Compound & Symmetry & Theory & Hole conductivity effective mass (directional harmonic mean) [m₀] \\
\hline
Lu2Zr2O7 & C2/m & vdW-DF & 1.911 \\